DFT results

compound & system & method & remark & lg(k$_{rev}$/s⁻¹), T = 250 °C \\
\hline
bare W(110) & reaction [C3H7O]* + Mo(CO)6 → [C3H7O]Mo(CO)5* + CO at a full inhibitor layer of isopropanol (bound by iPrOH → C3H7O* + ½ H2; 4.0 per nm²), less one molecule per cell,, 1.48 nm² cell, gas at 10 Pa & transition-state theory on rev-vdW-DF2//r2SCAN+rVV10 & not checked against measurements; from a constrained structure, not a true saddle; other bonds change too; the top may be a constrained point on the way into the layer; with estimated vibrations & -19.3 \\